Computed values

Conduction-band electrons in Ca3 S2 Se1 (space group P3̄m1, trigonal) was studied in HSE06 with spin–orbit coupling, where its 300 K Seebeck coefficient when doped to 1e+18 carriers per cubic centimeter equals -494 μV/K, its 300 K Seebeck coefficient when doped to 1e+19 carriers per cubic centimeter equals -298 μV/K, its 300 K Seebeck coefficient when doped to 1e+20 carriers per cubic centimeter equals -123 μV/K and its 300 K Seebeck coefficient when doped to 1e+21 carriers per cubic centimeter equals -31 μV/K.